Ta in Fm-3m was studied in LAK, where its average DOS within approximately ±0.2 eV of the Fermi level equals 1.020 states/eV per atom and its mean Fermi speed equals 5.928 10⁵ m/s.